Calculated properties

Formula  Symmetry  Case  Method  Remark  Defect formation energy [eV]
C₂HfSi  P3m1  neutral carbon vacancy defect (v_C) (site 3 of 8), 48-atom supercell, elemental reference states  PET-OMAD-S+D3(BJ) (machine-learned potential)  -  2.2
Ga7P4AsSb2  Cm  neutral Ga vacancy (site 2 of 7), 28-atom cell, from the pure elements  PET-OMat-S (machine-learned potential)  -  3.4
MnSb₄Se₇  C2/m  neutral oxygen at an interstitial site (Oᵢ), 36-atom supercell, elemental reference states  DFT (LDA)  not the ground state; doubtful: it includes the strain energy of another functional's geometry  -1.5
Al₂BP₃  Cm  neutral boron vacancy defect (v_B) (site 2 of 2), 72-atom supercell, elemental reference states  hybrid DFT (HSE06)  doubtful: it includes the strain energy of another functional's geometry  3.4
AuRu₂Sc₃  P4/mmm  neutral scandium vacancy defect (v_Sc) (13-fold site), 24-atom supercell, elemental reference states  PET-OMat-S (machine-learned potential)  -  3.4
PV₃  Pm3̄n  neutral oxygen at an interstitial site (Oᵢ), 32-atom host supercell, V-rich regime  hybrid DFT (HSE06)  doubtful: it includes the strain energy of another functional's geometry  -0.2
CuI₂O₆  P2₁/m  neutral copper self-interstitial (Cuᵢ), 36-atom supercell, elemental reference states  MACE-MPA-0 (machine-learned potential)  doubtful: it includes the strain energy of another functional's geometry  0.1
CdSe  R3m  neutral cadmium vacancy defect (v_Cd) (site 1 of 3), 42-atom host supercell, Cd-rich regime  PET-MAD-S 1.6+D3(BJ) (machine-learned potential)  -  3.4